Y₂MgSe₄ (I4̄2d)
functional: r²SCAN+SOC
valence-band spin-splitting energy: 8 meV
valence-band spin-splitting coefficient α: 0.20 eV Å
conduction-electron spin splitting: 0.00 meV

C₁₃H₁₆O₂ (P2₁)
functional: r²SCAN+SOC
valence-band spin-splitting energy: 1 meV
conduction-electron spin splitting: 0.00 meV

Cs2HgTiS4 (Fddd)
functional: r²SCAN+SOC
valence-band spin-splitting energy: 0.00 meV
valence-band spin-splitting coefficient α: 0.00 eV Å
conduction-electron spin splitting: 0.00 meV
spin-splitting coefficient α for conduction electrons: 0.00 eV Å

Cu4PbP10 (R3m)
functional: r²SCAN+SOC
valence-band spin-splitting energy: 0.00 meV
conduction-electron spin splitting: 6 meV
spin-splitting coefficient α for conduction electrons: 0.32 eV Å

Ga2Se3 (I41md)
functional: r²SCAN+SOC
valence-band spin-splitting energy: 0.00 meV
conduction-electron spin splitting: 0.00 meV
spin-splitting coefficient α for conduction electrons: 0.06 eV Å

Rb4KF5 (I4/m)
functional: r²SCAN+SOC
valence-band spin-splitting energy: 0.00 meV
valence-band spin-splitting coefficient α: 0.00 eV Å
conduction-electron spin splitting: 0.00 meV
spin-splitting coefficient α for conduction electrons: 0.00 eV Å

SrSb₂F₁₂ (C2)
functional: r²SCAN+SOC
valence-band spin-splitting energy: 0.00 meV
conduction-electron spin splitting: 0.00 meV

Tl₂Pb₂US₆ (C2/m)
functional: r²SCAN+SOC
valence-band spin-splitting energy: 0.00 meV
valence-band spin-splitting coefficient α: 0.00 eV Å
conduction-electron spin splitting: 0.00 meV
spin-splitting coefficient α for conduction electrons: 0.00 eV Å

Li₃AuSe₂ (Ibam)
functional: r²SCAN+SOC
valence-band spin-splitting energy: 0.00 meV
valence-band spin-splitting coefficient α: 0.00 eV Å
conduction-electron spin splitting: 0.00 meV
spin-splitting coefficient α for conduction electrons: 0.00 eV Å

K2CN2 (C2/m)
functional: r²SCAN+SOC
valence-band spin-splitting energy: 0.00 meV
valence-band spin-splitting coefficient α: 0.00 eV Å
conduction-electron spin splitting: 0.00 meV
spin-splitting coefficient α for conduction electrons: 0.00 eV Å

InSiSe3 (P-31m)
functional: r²SCAN+SOC
valence-band spin-splitting energy: 0.00 meV
valence-band spin-splitting coefficient α: 0.00 eV Å
conduction-electron spin splitting: 0.00 meV
spin-splitting coefficient α for conduction electrons: 0.00 eV Å

Cs₂SnI₄Br₂ (C2/m)
functional: r²SCAN+SOC
valence-band spin-splitting energy: 0.00 meV
valence-band spin-splitting coefficient α: 0.00 eV Å
conduction-electron spin splitting: 0.00 meV
spin-splitting coefficient α for conduction electrons: 0.00 eV Å

PbPa2Se6 (P-31m)
functional: r²SCAN+SOC
valence-band spin-splitting energy: 0.00 meV
valence-band spin-splitting coefficient α: 0.00 eV Å
conduction-electron spin splitting: 0.00 meV
spin-splitting coefficient α for conduction electrons: 0.00 eV Å

C₉H₁₁FN₆O₂ (P1̄)
functional: r²SCAN+SOC
valence-band spin-splitting energy: 0.00 meV
valence-band spin-splitting coefficient α: 0.00 eV Å
conduction-electron spin splitting: 0.00 meV
spin-splitting coefficient α for conduction electrons: 0.00 eV Å

C₁₈H₁₀F₁₂I₂N₂ (P1̄)
functional: r²SCAN+SOC
valence-band spin-splitting energy: 0.00 meV
valence-band spin-splitting coefficient α: 0.00 eV Å
conduction-electron spin splitting: 0.00 meV
spin-splitting coefficient α for conduction electrons: 0.00 eV Å

Bi₆GaNb₃O₁₈ (P1)
functional: r²SCAN+SOC
valence-band spin-splitting energy: 9 meV
conduction-electron spin splitting: 65 meV
spin-splitting coefficient α for conduction electrons: 0.42 eV Å